DFT results

Task: estimate the r²SCAN result for an Er-on-B substitution in cubic BP.
Answer: r_min(Er–P), charge state q = +1 2.41 Å, off-center distance of the Er dopant, charge state +1 0.81 Å, r_min(Er–P), charge state q = 0 2.45 Å and off-center distance of the Er dopant, charge state 0 0.81 Å